Computed values

compound & space group & system & functional & remark & result \\
\hline
Ca₅Ga₂P₄ & Cmce & under 8 GPa & PET-OMat-S (machine-learned potential) & - & average volume per atom 23.0 A^3/atom \\
Cs₂AgIrCl₆ & Fm3̄m & - & SevenNet-l3i5 (machine-learned potential) & - & longitudinal acoustic velocity (polycrystalline average) 2.987 km/s; isotropic aggregate VS 1.408 km/s; Debye temperature from elastic constants 155.7 K \\
VMnIrAu & Pmmm & - & r2SCAN+rVV10 & doubtful & average volume per atom 14.5 A^3/atom \\
Mg7S5Se2 & R-3m & -2.4% biaxial strain in the (0001) plane, other dimensions held & mBJ & - & electron effective mass 0.37 mₑ \\